Simulation summary

transition state in the aqueous cleavage of the Ge-H bond of GeH2(SiH3)-H (a cluster model of SiGe) by F⁻ with NH4⁺, 3 further explicit waters, etchant at 1 mol/L, its parts already together, direct path with no adduct; at this point: Ge-F forms, Ge-H breaks and H transfer | B3LYP-D4/C-PCM | r(Ge–H_leaving) 1.976 Å | magnitude of the imaginary frequency ν‡ 607 1/cm | Ge-F distance (forming bond) 1.966 Å | angle of the bond being formed to the leaving-group bond 178 °